BC glass (atomic ratio B:C = 8:92, 2.444 g/cm3) / r²SCAN+rVV10 (remark: a learned potential made the glass) / average coordination number: 3.22 / mean bond length: 1.473 Å / ΔEf: 0.582 eV/atom / hydrostatic pressure P: -0.0055 GPa